DFT results

chiolite-type Cr₃Na₅F₁₄ | r2SCAN+U | highest Γ-point phonon frequency without LO–TO splitting: 639 cm⁻¹ | strongest IR peak intensity normalized to the sum of all IR intensities: 17 % | maximum IR mode intensity: 886 km/mol per formula unit | volume-normalized sum of all IR mode intensities: 19.68 km/mol per Å³ | position of the strongest IR band: 528 cm⁻¹
orthorhombic AlDy₃S₆ (space group Cmc2₁) | r2SCAN | r2SCAN electron-phonon coupling constant λ at a doping of 0.1 electrons per atom: 0.67 | logarithmic average phonon frequency ω_log at a doping of 0.1 electrons per atom in r2SCAN: 14.3 meV | r2SCAN superconducting transition temperature from anisotropic theory with 0.1 added electrons per atom: 5.4 K | r2SCAN superconducting Tc for n-type doping of 0.1 electrons/atom: 4.8 K
orthorhombic BiAsS₃ (space group Pnma) | HSE06+D3 | calculated minimum direct band gap: 1.76 eV | crystal density: 5.71 g/cm3 | decomposition energy (negative if stable): 41 meV atom⁻¹
(101) kesterite SnZnAg₂Te₄ surface | r2SCAN+rVV10 | surface energy: 0.40 J/m²
orthorhombic In₄PtSr (space group Cmcm) | r2SCAN+rVV10 | crystal density: 8.50 g/cm3 | decomposition energy (negative if stable): -9 meV atom⁻¹ | cohesive energy per atom: 3.72 eV per atom | DOS at EF: 0.32 per eV per atom
Pd3InSn (space group Cmcm) | r2SCAN | volume per atom: 17.2 Å^3/atom
tetragonal Zn₂SeS (space group P4̄m2) | PBEsol, with HSE06's band energies | electron mobility weighted by the density-of-states effective mass to the power 3/2: 36 cm² V⁻¹ s⁻¹ | p-type weighted mobility μp(md*/m0)^(3/2): 34 cm² V⁻¹ s⁻¹ | in-plane hole mobility (ab plane of a tetragonal, trigonal or hexagonal crystal): 68 cm² V⁻¹ s⁻¹ | μe ∥ c in a uniaxial crystal: 520 cm² V⁻¹ s⁻¹ | ambipolar carrier mobility: 111 cm² V⁻¹ s⁻¹
trigonal AlInCu₂O₄ (space group P3̄m1) | AMSET without the carriers' screening of phonons (r2SCAN's bands fitted to HSE06's, with spin-orbit coupling) | hole mobility at 600 K (AMSET): 2 cm² V⁻¹ s⁻¹ | AMSET power factor S²σ at optimal hole doping at 600 K: 15.2 μW/(cm K²) | p-type Seebeck coefficient S (10¹⁹ cm⁻³, 600 K, AMSET): 624 μV K⁻¹ | ZT_max (p-type, T = 600 K, κph assumed): 0.70 | AMSET hole mobility along the second-best axis at 600 K: 3 cm² V⁻¹ s⁻¹ | Fröhlich scattering rate for holes in the pristine material at 600 K: 256.4 per ps